DFT results

Formula & Symmetry & Case & Theory & Remark & Result \\
\hline
tetragonal SrPt₂B₂C & I4/mmm, #139 & - & LDA & - & N(E) within ~0.2 eV of EF 0.141 states/eV per atom \\
NbAu4 & I4/m & -2.4% uniaxial strain along [001] & SCAN & - & N(E) within ~0.2 eV of EF 0.901 states/eV per atom \\
half-Heusler HfPtPb & - & - & GGA-PBEsol & - & Poisson's ratio νH in the Hill approximation 0.318; polycrystalline longitudinal sound velocity 3.853 km/s; vt (polycrystal) 1.990 km/s; elastic Debye temperature θD 237.6 K \\
orthorhombic barium nickel sulfide Ba₂Ni₃S₅ & Cmmm, #65 & - & HSE & - & atomic volume 23.8 Å³/atom \\
cubic Ta-Pt-Al compound TaPtAl & F4̄3m, #216 & - & r²SCAN & without LO-TO splitting & highest phonon wavenumber at q = 0 (without LO–TO splitting) 290 cm⁻¹ \\
cubic Ca-Y-Cu-Ga compound CaYCuGa & F4̄3m, #216 & - & WC & - & atomic volume 21.4 Å³/atom \\
trigonal yttrium zirconium nitride Y₃Zr₂N₄ & P3̄m1, #164 & - & LDA & doubtful: it includes the strain energy of another functional's geometry & ΔHf -1.89 eV/atom \\
rock-salt lead(II) selenide & - & -1.2% uniaxial strain along [111] & LDA & - & E_strain 0.639 meV atom⁻¹; uniaxial stress (tension positive) -0.583 GPa \\
orthorhombic Sc-Ru-Al compound Sc₂Ru₃Al & Cmmm, #65 & - & GGA-PBEsol & - & polycrystalline longitudinal sound velocity 5.828 km/s; vt (polycrystal) 2.970 km/s; elastic Debye temperature θD 402.0 K \\
TiAuIn2 & P4/mmm & -3.6% uniaxial strain along [001], other dimensions held & r²SCAN & without LO-TO splitting & highest phonon wavenumber at q = 0 (without LO–TO splitting) 245 cm⁻¹ \\
Mo2Cu3Ag3 & Amm2 & - & MACE-MPA-0 (machine-learned potential) & - & ΔHf 0.57 eV/atom \\
triclinic Zr₂SnS₅Te & P1, #1 & - & r2SCAN+D3(BJ) & - & ΔHf -1.27 eV/atom \\